formula  symmetry  functional  G [GPa]  Young modulus [GPa]  experiment
Fe$_8$Sn  R$\bar{3}$  r2SCAN  64  170  -
Ru3Os6Ga3Al3GeSi8  P-1  PBEsol  115  291  -
Fe$_3$Co$_2$NiSi$_2$  Amm2  r2SCAN  47  131  -
rock-salt GaP  Fm-3m  r2SCAN  37  100  GaP (F-43m): shear modulus = 56 GPa (polycrystal, 298 K), Young's modulus = 140 GPa